Compound & System & Functional & Remark & Result \\
\hline
amorphous Si76Al24 oxide & - & r²SCAN & a learned potential made the glass & zero-frequency dielectric constant 4.269 \\
a-Nb$_{0.35}$Ti$_{0.07}$Te$_{0.58}$O$_{2.175}$ & - & r2SCAN+rVV10 & a learned potential made the glass; this method failed its lab check; its conductivities tend to be low & Allen–Feldman κ at 600 K 0.731 W m⁻¹ K⁻¹ \\
a-W–O (25 at.% W and 75 at.% O) & O-site P (PO), mean across sites & HSE & this method missed its lab check; a learned potential made the glass; only 2 of 6 sites gave a value & E$_{vert}$(0→+1) referenced to the valence band maximum 1.18 eV; E$_{CBM}$ − ε$_{vert}$(0→+1) 2.54 eV \\
a-Ti$_{0.3}$Al$_{0.29}$Hf$_{0.25}$Sr$_{0.16}$O$_{1.695}$ & - & r²SCAN & a learned potential made the glass & zero-frequency dielectric constant 15.054 \\
amorphous Si24Ge16S44Se16 & - & r2SCAN+rVV10 & a learned potential made the glass; this method failed its lab check; its conductivities tend to be low & Allen–Feldman κ at 600 K 0.206 W m⁻¹ K⁻¹ \\
a-LaSiO$_{x}$N$_{y}$ (La:Si = 54:46, O:N = 77:23) & - & r²SCAN & a learned potential made the glass & zero-frequency dielectric constant 16.491 \\
a-Ge$_{0.18}$Te$_{0.34}$Se$_{0.48}$ & - & r2SCAN+rVV10 & a learned potential made the glass; this method failed its lab check; its conductivities tend to be low & Allen–Feldman κ at 600 K 0.124 W m⁻¹ K⁻¹ \\
a-Hf$_{0.67}$Si$_{0.27}$Al$_{0.06}$O$_{1.97}$ & - & r2SCAN+rVV10 & a learned potential made the glass & Cahill-Pohl minimum thermal conductivity at room temperature 0.93 W m⁻¹ K⁻¹; Cahill–Pohl κ$_{min}$ in the high-temperature limit 1.0 W m⁻¹ K⁻¹; longitudinal acoustic (LA) sound velocity v$_{LA}$ 4.89 km/s; transverse acoustic velocity 2.54 km/s \\
amorphous Co$_{0.63}$Ti$_{0.14}$Ta$_{0.12}$B$_{0.11}$ alloy & - & r²SCAN & a learned potential made the glass & density ρ 9.46 g/cm^3 \\
a-Hf$_{0.51}$La$_{0.37}$Ti$_{0.12}$O$_{1.815}$ & - & r2SCAN+rVV10 & a learned potential made the glass & density ρ 7.50 g/cm^3 \\
a-Ge$_{0.15}$As$_{0.27}$Te$_{0.15}$Se$_{0.43}$ & - & r2SCAN with HSE06's shift & a learned potential made the glass & index of refraction at 1550 nm 2.970 \\
a-SiSrO$_{x}$N$_{y}$ (Si:Sr = 85:15, O:N = 48:52) & - & r2SCAN+rVV10 & a learned potential made the glass & phonon heat capacity C$_{v}$(100 K) in the harmonic approximation 0.205 kJ/(kg K); phonon heat capacity C$_{v}$(150 K) in the harmonic approximation 0.333 kJ/(kg K); phonon heat capacity C$_{v}$(200 K) in the harmonic approximation 0.445 kJ/(kg K); phonon heat capacity C$_{v}$(250 K) in the harmonic approximation 0.542 kJ/(kg K); phonon heat capacity C$_{v}$(300 K) in the harmonic approximation 0.623 kJ/(kg K); phonon heat capacity C$_{v}$(400 K) in the harmonic approximation 0.745 kJ/(kg K) \\